rhombohedral magnesium lead sulfide Mg₃Pb₄S₇ (R-3m), at 6 GPa
functional: DFT (PBEsol)
DOS near E_F (about ±0.4 eV): 0.068 states/eV per atom

monoclinic La₆Bi₃PTe₂ (C2/m)
functional: AM05
DOS near E_F (about ±0.4 eV): 0.398 states/eV per atom

Co2Ge (Pnma), no spin
functional: HSE12s
DOS near E_F (about ±0.4 eV): 0.463 states/eV per atom

Y8Te3 (C2/m), +2% biaxial strain in the (100) plane, other dimensions held
functional: DFT (PBEsol)
DOS near E_F (about ±0.4 eV): 1.112 states/eV per atom
total energy per atom referenced to zero strain: 9.160 meV/atom
mean in-plane stress σ_∥ (positive = tensile): 2.439 GPa